First-principles data

non-crystalline In-Ga oxide of metal composition In:Ga = 3:1, H atom (of a hydroxyl; nearest O at 0.989 and 1.89 Å; its O has Ga at 2.12 Å (which has 5 O), In at 2.23 Å (5 O), In at 2.25 Å (5 O)) at interstitial H (charge +1; as a hydroxyl; nearest metals In at 2.4 Å, Ga at 2.6 Å, In at 2.7 Å, In at 2.9 Å and Ga at 3.2 Å)
functional: r2SCAN
remark: such values missed their lab check, which had only other elements; a learned potential made the glass
electric quadrupole coupling constant C_Q of the ²H nucleus: 0.229 MHz
EFG tensor asymmetry: 0.03

amorphous 2:3:1 indium-gallium-zinc oxide, H atom (neighbours Ga at 1.61 Å (which has 4 O), Zn at 1.74 Å (3 O); nearest O at 2.45 and 2.54 Å) at interstitial H (charge -1; as H on metal; nearest metals Ga at 1.6 Å, Zn at 1.7 Å, Ga at 2.5 Å, Ga at 3.0 Å and In at 3.0 Å)
functional: HSE06 on r2SCAN geometries
remark: such values missed their lab check, which had only other elements; a learned potential made the glass; usually not the lowest form at this charge; includes a lasting rearrangement of the glass
electric quadrupole coupling constant C_Q of the ²H nucleus: 0.092 MHz
EFG tensor asymmetry: 0.07